{"formula": "bare, unpassivated (0001) surface of the α polymorph of Al2O3", "case": "surface Al atom (bonded to 3 O, and to Br of the adsorbate; 0.5 Å above the adsorbate-free surface's top heavy atom) beside reacted SiBr4 (split into Br3Si (on Al and O) and Br (on Al)), surface coverage 0.73 nm⁻²", "xc": "HSE06 ΔSCF on r2SCAN+rVV10 geometries", "remark": "its lab check passed, but had no case like this; other products may be lower", "Al 2p3/2 chemical shift referenced to the substrate's own Al 2p3/2 line [eV]": -0.77}